Simulation summary

DFT-r2SCAN gives the Sr-Ag-In compound Sr<sub>3</sub>Ag<sub>9</sub>In<sub>2</sub> in Immm, orthorhombic an electric field gradient V<sub>zz</sub> at In of -6.21 ×10²¹ V/m², a (V<sub>xx</sub> − V<sub>yy</sub>)/V<sub>zz</sub> at the In site of 0.94, a magnitude of the In quadrupole coupling constant of 116 MHz and a max. NQR freq. (In) of 17.9 MHz.
DFT-r2SCAN predicts that the La-Ni-Zn compound LaNi<sub>3</sub>Zn<sub>9</sub> in C2/m, monoclinic has an electric field gradient V<sub>zz</sub> at La of 11.9 ×10²¹ V/m², a (V<sub>xx</sub> − V<sub>yy</sub>)/V<sub>zz</sub> at the La site of 0.35, a magnitude of the La quadrupole coupling constant of 59.4 MHz and a max. NQR freq. (La) of 12.6 MHz.